{"formula": "ordered AlP₀.₅As₀.₅", "sg": "Pmn2₁", "xc": "GFN1-xTB (tight binding)", "remark": "without LO-TO splitting", "top optical phonon [cm-1]": 406}
{"formula": "Ba₂BiNbO₆", "sg": "R3̄", "case": "-2% equibiaxial strain in (0001)", "xc": "PBEsol", "remark": "without LO-TO splitting", "top optical phonon [cm-1]": 763}
{"formula": "Mg4Si3GeN8", "sg": "P1", "xc": "r²SCAN", "remark": "without LO-TO splitting", "top optical phonon [cm-1]": 938}
{"formula": "Pb₄SSe₂Te", "sg": "R3m", "case": "at p = 1.5 GPa", "xc": "GFN1-xTB (tight binding)", "remark": "without LO-TO splitting", "top optical phonon [cm-1]": 272}